First-principles data

compound & symmetry & theory & remark & formation energy referenced to the Cmmm phases of YNi$_{4}$Si and YNi$_{4}$Ge [meV per atom] \\
\hline
Y$_{2}$Ni$_{8}$SiGe & Immm, #71 & LDA & doubtful: it includes the strain energy of another functional's geometry & -0.151 \\